## amorphous 4:1:1 indium-gallium-zinc oxide, In atom (bonded to 6 O at 2.15 to 2.26 Å), undefected host, quenched structure no. 2
r²SCAN results
remark: such values missed their lab check, which had only other elements; a learned potential made the glass
C_Q(¹¹⁵In): 199 MHz
asymmetry parameter η of the electric field gradient tensor: 0.44

## gaseous CFCOH
PBE0-D3(BJ) results
total dipole moment: 1.94 D
energy of the highest occupied molecular orbital (HOMO): -7.25 eV
calculated HOMO/LUMO gap, ΔE(H-L): 6.72 eV
zero-point energy, E_ZPE: 66.4 kJ mol⁻¹
standard absolute entropy, 298 K: 272 J/(mol K)